compound & symmetry & system & theory & E$_{bind}$ (Si$_{Hf}$ (q = 0) + Sr$_{Hf}$ (q = -2) → (Si$_{Hf}$–Sr$_{Hf}$) (q = -2), energy released on pairing) [eV] \\
\hline
HfO$_{2}$ & Pca2$_{1}$, No. 29 & pair made of a Si-on-Hf substitution and a Sr-on-Hf substitution (Si$_{Hf}$–Sr$_{Hf}$) & r2SCAN meta-GGA & 0.87 \\